| Crystal | Method | Remark | Thermochemical threshold at 0 K [eV] |
|---|---|---|---|
| gas-phase dissociative electron attachment e⁻ + B(tBu)Cl2 → BCl2 + tBu⁻ | PBE0-D3(BJ)//ωB97X-D3(BJ) | not checked against measurements | 4.14 |
| gas-phase ion-pair formation e⁻ + InMeCl2 → InMeCl⁺ + Cl⁻ + e⁻ | PBE0-D3(BJ)//ωB97X-D3(BJ) | not checked against measurements | 7.30 |